Computed values

Crystal; Space group; Theory; Result
Ra2LuMoO6 (radium lutetium molybdenum oxide); Immm; r²SCAN+U; "electrons per atom (filled shells, Lu 5d) 1.4; band centre from the valence band top (filled shells, Lu 5d) -4.28 eV; electrons per atom (filled shells, Lu 4f) 14; band centre from the valence band top (filled shells, Lu 4f) -3.40 eV; electrons per atom (filled shells, Mo 4d) 3.5; band centre from the valence band top (filled shells, Mo 4d) -4.87 eV"
RbKZrF6 (rubidium potassium zirconium fluoride); P-31c; r²SCAN; volume 20.6 Å³ per atom